Calculations on GaAlAs2 [P3m1] (on the lattice of InAlAs2) with SCAN0 yield a calculated Eg^dir of 1.621 eV.
Calculations on ZrMo5VN7 [R3m, no. 160] with MACE-MPA-0 (machine-learned potential) yield a cell volume per atom of 10.7 Å3/atom.
With HSE06, we obtain for ordered BaS0.25Se0.75 [Cmmm, no. 65] (remark: doubtful) an electron effective mass m* of 0.41 mₑ.
With vdW-DF-cx, we obtain for NiNbSi [Pnma, no. 62] (remark: doubtful: it includes the strain energy of another functional's geometry) a formation energy from the elements of -0.75 eV/atom.
With r2SCAN, we obtain for ordered InP0.6As0.4 [C2, no. 5] a formation energy from the elements of -0.38 eV/atom.
Calculations on MoW2Se2Te4 [P3m1, no. 156] with PET-OMat-S (machine-learned potential) (remark: doubtful: it includes the strain energy of another functional's geometry) yield a formation energy from the elements of -0.25 eV/atom.
Calculations on NiCo4RuTi4 [P4/mmm, no. 123] (-0.75% biaxial strain in the (001) plane) with PET-OMat-S (machine-learned potential) yield a strain energy per atom of 1.526 meV/atom and a mean in-plane stress (negative in compression) of -2.524 GPa.
With PET-OMat-S (machine-learned potential), we obtain for Ru3Nb2Mn3 [Cmmm, no. 65] a cell volume per atom of 14.5 Å3/atom.
With CHGNet 0.3.0 (machine-learned potential), we obtain for NiIr3La2P4 [P-4m2, no. 115] (+3.6% shear strain between [110] and [001]) a strain energy per atom of 1.292 meV/atom and a shear stress σs of 0.802 GPa.
With PBEsol, we obtain for Ga5NAs4 [Imm2, no. 44] a formation energy from the elements of -0.25 eV/atom.
Calculations on ZnNi3S4 [P-43m] with LDA yield a density of states within about 0.2 eV of the Fermi energy of 0.819 states/eV per atom.
Calculations on PbHf2KO6 [C2/c, no. 15] with LDA yield a density of states within about 0.4 eV of the Fermi energy of 0.221 states/eV per atom.
Calculations on Li5NCl2 [Immm] with HSE06 yield a formation energy from the elements of -1.18 eV/atom.
With r2SCAN, we obtain for Ru2Ge3 [R-3c] (-0.5% biaxial strain in the (10-10) plane) a strain energy per atom of 0.818 meV/atom and a mean in-plane stress (negative in compression) of -1.315 GPa.
Calculations on HgBaAsF [P4/nmm, no. 129] (at 4.5 GPa) with r2SCAN (remark: doubtful) yield a unit-cell parameter c of 8.884 Å.
With r2SCAN, we obtain for Co4Hf3Ge4 [Immm, no. 71] a cell volume per atom of 14.4 Å3/atom.
Calculations on WSn3S2Se6 [P3m1] with LDA yield a density of states within about 0.4 eV of the Fermi energy of 0.260 states/eV per atom.
With AM05, we obtain for Ba3Mg3In2Ga [P-62m] (+3% biaxial strain in the (11-20) plane, other dimensions held) a calculated E_gap of 0.00 eV.
Calculations on Sn9Si2C [P3m1, no. 156] (-2.4% uniaxial strain along [1-100]) with PET-MAD-S 1.6 (machine-learned potential) yield a strain energy per atom of 2.913 meV/atom and a uniaxial stress (+ tensile, − compressive) of -1.364 GPa.
Calculations on B4NP2As [Pm, no. 6] with r2SCANh (remark: doubtful) yield a calculated Eg^dir of 0.965 eV.
Calculations on D019 Co3Pt [P63/mmc] (spins 120° order) with WC yield a magnetic moment of 0.00 μB/atom.
With PBEsol, we obtain for FeRh5 [P4/mmm, no. 123] (at 10 GPa) (remark: not the ground state; doubtful) a MAE (positive for easy axis) of -0.025 meV/atom and a magneto-crystalline anisotropy energy (MAE) per volume (positive values favour an easy axis) of -0.316 MJ/m³.
With r2SCAN, we obtain for Mn4SiC2As [P-6m2, no. 187] (remark: not the ground state) a magnetic moment of 1.08 μB/atom.
With optPBE-vdW, we obtain for RuGe [C2/m, no. 12] a density of states within about 0.2 eV of the Fermi energy of 0.692 states/eV per atom.